DFT results

[r2SCAN+rVV10] SbAsS3 (Pnma, #62): shear modulus = 16 GPa, Young's modulus = 39 GPa
[r2SCAN+rVV10] PbSn3Te4 (Pm-3m): shear modulus = 29.1 GPa, Young's modulus = 72 GPa